DFT results

Crystal & Case & Functional & Remark & Work function with the adsorbate [eV] \\
\hline
clean Co(0001) surface & reacted AlMeCl2 (split into CH3Al (on Co) and 2 × Cl (on Co)), θ = 1.19 nm⁻² & r²SCAN on r²SCAN+rVV10 geometries & other products may be lower & 4.61 \\